Zn substituting for Si in NiSi2 (Immm) (under +2% of biaxial strain in the (110) plane, 1 in 16) was studied in PBEsol, where its substitution energy equals -0.07 eV.

Within r2SCAN, Zr substituting for Ti (15-fold site) in Ti7Nb3Si6 (P-62m) (1 in 14) is found to have a substitution energy of -0.24 eV.

Mo substituting for Nb in TaNbC2 (P-6m2) (1 in 9) was studied in r2SCAN+SOC (remark: doubtful: it includes the strain energy of another functional's geometry), where its substitution energy equals 0.17 eV.

Within r2SCAN+rVV10, substitutional bismuth on the germanium site (next to 1 S and 2 Se) in SnGe3SSe3 (Pm, No. 6) (on 1 of 12 sublattice sites) is found to have a substitution energy of 0.59 eV.

Substitutional antimony on the germanium site (site 1 of 2) in ZrHfGe2O8 (I-4m2, No. 119) (on 1 of 6 sublattice sites) was studied in PBE (remark: doubtful: it includes the strain energy of another functional's geometry), where its substitution energy equals 3.72 eV.

Substitutional scandium on the zirconium site in zirconium sulfocarbide MAX phase (on 1 of 16 sublattice sites) was studied in PBEsol, where its substitution energy equals 0.02 eV.

Ga substituting for Zn (site 1 of 3) in Mg3Zn3S5Se (P3m1) (1 in 12) was studied in PBEsol, where its substitution energy equals 1.33 eV.

Mn substituting for W (site 1 of 2) in W3MoSi8 (P2/m) (1 in 6) was studied in SevenNet-l3i5 (machine-learned potential), where its substitution energy equals 0.07 eV.

Within PW91, substitutional aluminum on the magnesium site in ZrMgN2 (R-3m, No. 166) (on 1 of 7 sublattice sites) is found to have a substitution energy of 0.48 eV.

Cu substituting for Ni in NiS (R-3m) (1 in 14) was studied in PET-OMat-S (machine-learned potential), where its substitution energy equals 0.09 eV.

Within PET-OMAD-S (machine-learned potential), substitutional tin on the phosphorus site in In4AsP3 (P-43m, No. 215) (on 1 of 12 sublattice sites) is found to have a substitution energy of 1.39 eV.

Within TPSS, substitutional gallium on the silicon site in A15 trichromium silicide (on 1 of 8 sublattice sites) (remark: doubtful: it includes the strain energy of another functional's geometry) is found to have a substitution energy of 1.24 eV.

Within PBEsol, substitutional gallium on the germanium site in GeSi3 (P-4m2, No. 115) (on 1 of 8 sublattice sites) (remark: doubtful) is found to have a substitution energy of 0.52 eV.

Y substituting for Sc in MgSc2S4 (I41/amd) (1 in 8) was studied in r2SCAN, where its substitution energy equals -0.38 eV.

Within r2SCAN, Ge substituting for Al (4-fold site) in PtCuAl4 (R-3m) (1 in 16) is found to have a substitution energy of 0.69 eV.

Within MACE-MPA-0 (machine-learned potential), substitutional molybdenum on the chromium site in CrTiC2 (R-3m, No. 166) (on 1 of 7 sublattice sites) is found to have a substitution energy of 0.19 eV.

Within PET-OMat-S+D3(BJ) (machine-learned potential), Te substituting for Se in TiSnS3Se (P3m1) (1 in 4) is found to have a substitution energy of 0.51 eV.

Within PET-OMat-S (machine-learned potential), Sn substituting for In in InP (I-4m2) (under -0.5% of biaxial strain in the (001) plane, 1 in 16) is found to have a substitution energy of 0.47 eV.

Substitutional bismuth on the germanium site in GeSi2C2Sn (I-4m2, No. 119) (on 1 of 5 sublattice sites) was studied in SevenNet-l3i5 (machine-learned potential) (remark: doubtful: it relaxed to a cell whose proportions differ from the given one's by over 8%), where its substitution energy equals 1.62 eV.

Substitutional gallium on the silicon site in CdNa2SiO4 (C2221, No. 20) (on 1 of 4 sublattice sites) was studied in SevenNet-0 (machine-learned potential), where its substitution energy equals 5.12 eV.

Within PBEsol, Ta substituting for Sn in SnOS (P213) (1 in 8) is found to have a substitution energy of -3.24 eV.

Within r2SCAN, substitutional niobium on the molybdenum site (next to 4 Mo and 4 W) in Mo2W (C2/m, No. 12) (on 1 of 24 sublattice sites) (remark: doubtful: it includes the strain energy of another functional's geometry) is found to have a substitution energy of -0.35 eV.

Substitutional lead on the tin site in D019 SnNi3 (on 1 of 6 sublattice sites) was studied in PBEsol, where its substitution energy equals 1.34 eV.

Substitutional cadmium on the gallium site in Ga3AlSb4 (P-43m, No. 215) (on 1 of 12 sublattice sites) was studied in MACE-MPA-0 (machine-learned potential), where its substitution energy equals 0.35 eV.